Simulation summary

## (101) surface of α-cristobalite SiO₂ with a single-silanol density of 4.9 nm⁻², N atom (in C4H11GaN2; bonded to 2 C and Ga; accepting an H bond from O; one of 2 alike) of the adsorbed product of the step O-Ga(NMe2)2* + H → O-Ga(NMe2)(NMeCH2)* + H2 (earlier: Ga(NMe2)3 monomer binds at O-H and loses NMe2 as HNMe2), at a coverage of 0.61/nm²
HSE06 ΔSCF on r²SCAN+rVV10 geometries results
remark: not checked against measurements; the product may have lower forms
core-level N 1s binding-energy shift (relative to N bonded to 2 C and Ga in gaseous Ga(NMe2)3): 0.75 eV

## AlMe2(OiPr) adsorbed on amorphous HfO2 with 6.7 F per nm², coverage 0.84 per nm², intact
r²SCAN+rVV10 results
remark: one small patch, and a learned potential made the glass; the surface is metastable, as it has a lower form
adsorption-induced deformation energy of the surface: 0.68 eV
adsorbate strain energy (distortion/interaction analysis): 0.88 eV
interaction energy of adsorbate and substrate frozen in their adsorbed geometries: -4.40 eV
nonlocal correlation contribution to the adsorption energy (dispersion): -0.66 eV